First-principles data

* AlCuIrTi (110) surface (space group #216), 6.4 Å thin film: HSE06 D(E) averaged from about 0.2 eV below to about 0.2 eV above E_F 0.451 states/eV per atom
* Hf2Nb2CN2 (space group Imm2): r²SCAN+SOC calculated E_g 0.00 eV
* Ba3Ru2NiO9 (space group P-3m1), Mn substituting for Ru, 1 in 4: PBEsol (remark: not the ground state) D(E) averaged from about 0.4 eV below to about 0.4 eV above E_F 0.447 states/eV per atom, spin polarization near the Fermi level 27.61 %, total spin moment per cell 14.18 μB, maximum local spin moment 2.441 μB
* ZnHf3O (space group #63): MACE-MPA-0 (machine-learned potential) volume per atom 16.3 Å³ per atom
* W7Nb (space group #123), Cr_Nb defect, substituted fraction x = 1/4: r²SCAN ΔE_sub 0.99 eV
* chalcopyrite CdGeP2 (space group I-42d), Se substituting for Ge, 1 in 8: optB88-vdW (remark: doubtful: it includes the strain energy of another functional's geometry) ΔE_sub 2.15 eV
* SnSc2N (space group #194): PBEsol (remark: without LO-TO splitting) highest optical phonon frequency at Γ 488 1/cm
* NbTiBa2O6 (space group #225), Ti_i^{×} defect, vs. pure elements, 40 atoms/cell: r²SCAN E_f 5.43 eV
* GaFeV2 (space group #40): PBEsol lattice constant a 4.553 angstrom, b-axis length 6.558 angstrom, unit-cell parameter c 6.518 angstrom, theoretical density 7.762 g/cm³, avg. NN distance r_NN 2.337 angstrom, shortest interatomic distance 2.268 angstrom
* CrTa8 (110) surface (space group #139), 13.8 Å thin film: r²SCAN+rVV10 surface formation energy 2.85 J/m2
* CuAgZnBr4 (space group P222): BLYP effective mass of electrons 0.27 m_0
* Nb2Te3 (100) surface (space group #12), 18.6 Å thin film: PBEsol surface formation energy 0.15 J/m2